Simulation summary

Formula, Space group, Case, Theory, Span of ¹¹⁹Sn chemical isomer shifts among the tin sites [mm/s], ΔE_Q(¹¹⁹Sn) [mm/s]
Ti2NbSn, Cmcm, element: Sn, r²SCAN, 0.00, 0.09